Compound, Symmetry, Theory, Remark, Electron effective mass [m_e]
BaAgF5, P-1, AM05, doubtful, 3.76
WMoSe2Te2, C2/m, r2SCAN+D3(BJ), doubtful, 0.58